Calculated properties

Within r2SCAN+rVV10, a film of Sr₃V₂O₈(011̄2) [R3̄m] on Cu₂SnS₃(010) [Cc] is found to have a work of separation W_sep of 0.97 J/m^2, a shortest film–substrate distance of 2.07 angstrom and an interface dipole potential step ΔV of -1.98 eV. P63/mmc LiO(10-12) on Pm-3m Mg3NF3(100) was studied in r2SCAN+rVV10, where its work of separation W_sep equals 1.32 J/m^2, its shortest film–substrate distance equals 1.94 angstrom and its interface dipole potential step ΔV equals -0.11 eV. Within r2SCAN+rVV10, a film of SrZrO₃(101) [Pnma] on SrTiO₃(100) [Pm3̄m], coincidence cell 2 is found to have an ideal work of separation of 3.05 J/m^2, a shortest cross-interface distance d_min of 1.95 angstrom and an interfacial dipole shift of -2.74 eV. Within r2SCAN+rVV10, F-43m BeS(110) on P61 In2Se3(10-10) is found to have a work of separation W_sep of 0.24 J/m^2, a shortest film–substrate distance of 2.30 angstrom and an interface dipole potential step ΔV of 0.17 eV. Within r2SCAN+rVV10, a film of PbS(110) [Fm3̄m] on CaPtO₃(110) [Cmcm] is found to have a work of separation W_sep of 1.69 J/m^2, a shortest film–substrate distance of 1.66 angstrom and an interface dipole potential step ΔV of -1.55 eV. Pt(001) on an IrO₂(101) (rutile structure) substrate was studied in r2SCAN+rVV10, where its work of separation W_sep equals 2.64 J/m^2, its work of adhesion Wad (at most 2γ_metal) equals 2.64 J/m^2, its contact angle (CA) equals 87 deg and its equilibrium interfacial distance d0 equals 1.69 angstrom. a film of CaMg₂Sb₂(0001) [P3̄m1] on La₂SiO₅(010) [P2₁/c] was studied in r2SCAN+rVV10, where its work of separation W_sep equals 0.95 J/m^2, its shortest film–substrate distance equals 1.93 angstrom and its interface dipole potential step ΔV equals 1.04 eV. Within r2SCAN+rVV10, Cu(001) on a Pt₂Si(100) (ThH2 structure) substrate is found to have a work of separation W_sep of 3.15 J/m^2, a work of adhesion Wad (at most 2γ_metal) of 3.15 J/m^2, a contact angle (CA) of 56 deg and an equilibrium interfacial distance d0 of 2.05 angstrom. a film of AlB₂(101̄2) [P6/mmm] on Sr₃As₄(010) [Fdd2] was studied in r2SCAN+rVV10 (remark: this method failed a lab check: work of separation), where its work of separation W_sep equals 1.11 J/m^2. F-43m AlSb(110) on I-42d AgInSe2(101) was studied in r2SCAN+rVV10, where its work of separation W_sep equals 0.72 J/m^2, its shortest film–substrate distance equals 2.45 angstrom and its interface dipole potential step ΔV equals -0.41 eV. I4/mmm Ca4As2O(001) on P-43m Cu3NbS4(110) was studied in r2SCAN+rVV10, where its work of separation W_sep equals 0.98 J/m^2, its shortest film–substrate distance equals 2.28 angstrom and its interface dipole potential step ΔV equals -0.35 eV. Ag(001) on a Zr-terminated ZrB₂(0001) (aluminium diboride structure) substrate was studied in r2SCAN+rVV10, where its work of separation W_sep equals 3.23 J/m^2, its work of adhesion Wad (at most 2γ_metal) equals 2.59 J/m^2, its contact angle (CA) equals 0 deg and its equilibrium interfacial distance d0 equals 2.45 angstrom.